Relaxed structures from a DFT study of the ligand transfer F* + Zn(CH3)2 → CH3* + ZnF(CH3), which hands CH3 to a top Ga atom (originally bonded to 3 F and 2 O) on fluorinated β-Ga2O3(010), with 11.6 F per nm²

They can include metastable forms and reference structures, such as a clean host or a free molecule. Learned potentials proposed many of the starting structures, and made any amorphous part.

A slab (CF31Ga48H3O56), relaxed in r2SCAN+rVV10 with the first 48 atoms held:
139
Lattice="11.595 0 0 -2.9132 11.8541 0 0 0 27.5" pbc="T T F"
F 0.421 1.846 6.002
F 6.207 1.847 6.006
F 2.45 10.017 6.001
F 8.243 10.016 6
F 1.438 5.93 6.186
F 7.235 5.929 6.186
F 4.337 5.929 6.371
F 10.134 5.93 6.371
Ga 0.072 5.023 7.224
Ga 5.868 5.022 7.224
Ga 2.802 6.839 7.224
Ga 8.6 6.838 7.224
F 1.545 0.019 7.572
F 7.342 0.02 7.572
Ga 1.18 1.976 7.566
Ga 6.975 1.976 7.567
O 1.456 3.825 7.609
F 4.438 3.794 7.647
O 7.253 3.825 7.608
F 10.237 3.793 7.646
O 1.418 8.035 7.608
O 7.216 8.034 7.609
F -1.565 8.067 7.646
F 4.232 8.066 7.645
Ga 1.692 9.885 7.566
Ga 7.489 9.884 7.566
F 1.327 11.842 7.574
F 7.126 11.844 7.573
O 0.003 5.939 8.832
O 2.871 5.923 8.832
O 5.801 5.938 8.832
O 8.669 5.922 8.832
O 2.711 2.022 8.922
O 8.508 2.022 8.923
Ga 2.882 4.02 8.894
Ga 8.68 4.019 8.893
Ga -0.009 7.841 8.893
Ga 5.79 7.84 8.894
O 0.161 9.838 8.921
O 5.959 9.839 8.92
Ga 4.268 1.071 9.055
Ga 10.066 1.071 9.054
O 0.104 1.823 9.086
O 5.9 1.823 9.087
O 2.77 10.037 9.085
O 8.567 10.038 9.085
Ga -1.396 10.79 9.053
Ga 4.402 10.79 9.053
Ga 5.758 4.846 10.32
Ga -0.038 4.855 10.327
Ga 2.909 7.007 10.329
Ga 8.711 7.013 10.317
O 4.148 3.975 10.378
O 9.958 3.966 10.373
O -1.28 7.899 10.373
O 4.513 7.892 10.38
O 7.332 3.848 10.467
O 1.534 3.855 10.47
O 1.345 8.028 10.483
O 7.132 8.004 10.461
Ga 7.325 9.996 10.547
O 4.269 0.073 10.608
O 10.061 0.05 10.58
Ga 1.341 1.861 10.563
Ga 7.134 1.86 10.562
Ga 1.537 10.02 10.575
O -1.392 11.802 10.582
O 4.412 11.798 10.58
O 8.628 5.979 11.847
Ga 2.969 4.077 11.898
Ga 8.785 4.064 11.891
O 0.076 5.892 11.861
O 5.85 5.856 11.871
O 2.819 6.005 11.883
Ga -0.106 7.803 11.889
Ga 5.695 7.767 11.892
O 2.773 2.08 11.987
O 8.583 2.077 11.981
O 0.085 9.79 11.995
O 5.887 9.763 11.981
Ga 10.15 1.071 12.122
O 5.97 1.942 12.075
O 0.156 1.958 12.07
O 2.689 9.936 12.132
O 8.518 9.874 12.052
Ga -1.489 10.79 12.123
Ga 4.316 10.774 12.105
Ga 4.35 1.087 12.182
O 4.217 4.084 13.364
O 10.03 4.124 13.369
Ga 5.856 4.811 13.386
Ga 0.062 4.883 13.398
Ga 2.831 7.02 13.415
Ga 8.657 6.967 13.387
O -1.319 7.751 13.374
O 4.459 7.795 13.391
O 1.608 3.923 13.508
O 7.438 3.915 13.509
O 7.084 7.893 13.48
Ga 7.278 9.919 13.515
Ga 1.413 1.9 13.563
Ga 7.222 1.896 13.57
O 1.306 8.014 13.589
Ga 1.384 10.033 13.591
O -1.535 11.842 13.627
O 4.359 11.825 13.621
O 7.158 11.826 13.599
O 4.274 0.061 13.711
F -0.128 2.122 14.79
F 5.756 2.137 14.758
O 8.656 2.106 14.844
F 8.779 9.649 14.806
O 2.784 2.118 14.86
Ga 3.121 3.95 14.877
Ga 8.945 3.956 14.879
F 2.804 5.912 14.878
F 5.903 5.895 14.878
F 8.596 5.918 14.888
F 0.118 5.964 14.875
Ga 5.611 7.82 14.87
Ga -0.235 7.936 14.896
O 5.979 9.659 14.874
O -0.001 9.792 14.875
F 2.982 9.979 15.09
Ga 4.613 10.806 15.123
Ga 10.007 0.919 15.208
Ga -1.487 10.907 15.237
Ga 4.136 0.98 15.406
F 8.338 11.781 16.101
F 8.47 0.004 16.279
F 3.933 4.067 16.418
F -1.015 7.768 16.446
F 4.774 7.775 16.403
F 2.271 0.017 16.456
F 9.678 4.073 16.455
C 5.025 0.44 17.025
H 6.095 0.649 16.977
H 1.919 11.243 17.23
H 4.608 1.035 17.838
